First-principles data

At the rVV10 level, a two-dimensional structure of Nb₃S₄ in P3̄m1 (1 layer) shows a formation energy from the elements of -1.11 eV atom⁻¹.

At the r2SCAN+D3(BJ) level, Ag2CdGeTe2S2 in C2 (remark: doubtful: it includes the strain energy of another functional's geometry) shows a formation energy from the elements of -0.29 eV atom⁻¹.

According to r2SCAN+SOC, Cs₂PbCl₂Br₂ in I4/mmm (remark: doubtful: it includes the strain energy of another functional's geometry) has a formation energy from the elements of -1.81 eV atom⁻¹.

At the PET-MAD-S 1.6 (machine-learned potential) level, Li₂AgAsSeS₃ in Cm shows a formation energy from the elements of -0.68 eV atom⁻¹.

At the vdW-DF3-opt2 level, SnTe2 in Pa-3 (remark: doubtful: it includes the strain energy of another functional's geometry) shows a formation energy from the elements of -0.11 eV atom⁻¹.

At the LDA level, Ru4Rh3 in P63/m (remark: doubtful: it includes the strain energy of another functional's geometry) shows a formation energy from the elements of 0.01 eV atom⁻¹.

According to PET-OMAD-S (machine-learned potential), V₂Al₃ in C2/m has a formation energy from the elements of -0.22 eV atom⁻¹.

At the r2SCAN level, Ti₂TaZn in P4/mmm shows a formation energy from the elements of -0.08 eV atom⁻¹.

At the optPBE-vdW level, AlInGa6Te6S2 in Cm (remark: doubtful: it includes the strain energy of another functional's geometry) shows a formation energy from the elements of -0.45 eV atom⁻¹.

At the LDA level, CdHg2Se3 in Cmc21 shows a formation energy from the elements of -0.32 eV atom⁻¹.

At the HSE06 level, VMnGa in I4mm (remark: doubtful: it includes the strain energy of another functional's geometry) shows a formation energy from the elements of 0.31 eV atom⁻¹.

At the PBEsol level, RbCrSe₂ in R3̄m shows a formation energy from the elements of -0.76 eV atom⁻¹.

According to r2SCAN+SOC, TiV₃Mo₄Pd₄ in I4mm has a formation energy from the elements of -0.23 eV atom⁻¹.

According to LDA, Zr₄S₅SeTe₂ in Pm (remark: doubtful: it includes the strain energy of another functional's geometry) has a formation energy from the elements of -1.42 eV atom⁻¹.

According to PBEsol, In3Ga4Ge2 in P-62m has a formation energy from the elements of 0.05 eV atom⁻¹.

At the PBEsol level, anti-CdCl2-type diyttrium carbide shows a formation energy from the elements of -0.33 eV atom⁻¹.

At the PBEsol level, Li₅AgV₂S₆Se₂ in Cm shows a formation energy from the elements of -0.94 eV atom⁻¹.

According to rVV10, a two-dimensional structure of MoSn₄S₁₀ in C2/m (1 layer) has a formation energy from the elements of -0.41 eV atom⁻¹.

At the r2SCAN level, Ca₂CdO₃ in P3̄m1 shows a formation energy from the elements of -2.60 eV atom⁻¹.

According to LDA, Hf₄ZrTiN₄O₆ in Cm (remark: doubtful: it includes the strain energy of another functional's geometry) has a formation energy from the elements of -3.14 eV atom⁻¹.

According to SevenNet-0 (machine-learned potential), Ce₂Pt₅RhB₂ in I4/mmm has a formation energy from the elements of -0.72 eV atom⁻¹.

According to vdW-DF3-opt2, MgPtAs in F4̄3m (remark: doubtful: it includes the strain energy of another functional's geometry) has a formation energy from the elements of -0.58 eV atom⁻¹.

According to r2SCAN+D3(BJ), Mg₂PdGa₃ in P6₃/mmc (remark: doubtful: it includes the strain energy of another functional's geometry) has a formation energy from the elements of -0.40 eV atom⁻¹.

According to MACE-MPA-0 (machine-learned potential), Ba2Ag2Cu2SeS3 in Cm has a formation energy from the elements of -0.88 eV atom⁻¹.